Sc(OH)2(H2O)-NHSc(OH)2(H2O) in an aqueous medium, before any attack on the bond shown by the dash, its lowest tautomer has a proton moved; ωB97M-V/SMD//B3LYP-D4; Sc-N Wiberg bond order (bond to the leaving group): 0.46; intrinsic atomic orbital charge on the central Sc: 1.43 e; intrinsic atomic orbital charge on the leaving N: -1.04 e; HOMO energy: -10.562 eV; LUMO energy (may be a diffuse state): 0.489 eV